Computed values

We ran r2SCAN meta-GGA on CsInS2 (C2/c) and found that its shear modulus is 12 GPa and its Young's modulus is 31 GPa.
We ran G0W0 with the Bethe-Salpeter equation (from r²SCAN) on KNbWO6 (Ima2) and found that its calculated optical gap by G0W0 and the Bethe-Salpeter equation is 3.99 eV, its energy of the lowest direct exciton by G0W0 and the Bethe-Salpeter equation is 3.99 eV and its calculated binding energy of the exciton that the optical gap counts is 0.94 eV.